DFT results

Crystal & Space group & System & Method & Remark & Reciprocal of the direction-averaged inverse hole effective mass [mₑ] \\
\hline
As2SSe2 & C2/m, monoclinic & under 0.5 GPa & vdW-DF-cx & doubtful & 0.337 \\
Pb3HgSSe3 & Pm, monoclinic & - & LMBJ & - & 0.458 \\
CSe2 & P4_2/mnm, tetragonal & under 2 GPa & HSE06+D3 & doubtful & 0.604 \\
RbMgCuTe2 & I-4m2, tetragonal & - & HSE & doubtful & 0.565 \\